{"formula": "amorphous HfO2 with 6.7 OH per nm², then with OH replaced by Br at 3.3 per nm²", "case": "recoil ejection of Br from the surface, Br atom 2.00 Å below the topmost atom, with 2 Br-Hf bonds to the surface, 6.526 eV recoil along the outward surface normal, 1.19 nm² cell, 0 K, single trajectory", "xc": "r2SCAN molecular dynamics", "remark": "a learned potential made the glass", "sphere-integrated magnetic moment on the Br after 13.3 fs [μB]": 0.00, "sphere-integrated magnetic moment on the Br after 26.8 fs [μB]": 0.00, "sphere-integrated magnetic moment on the Br after 43.3 fs [μB]": 0.00, "sphere-integrated magnetic moment on the Br after 59.8 fs [μB]": 0.00, "sphere-integrated magnetic moment on the Br after 79.3 fs [μB]": 0.00, "sphere-integrated magnetic moment on the Br after 100.3 fs [μB]": 0.00}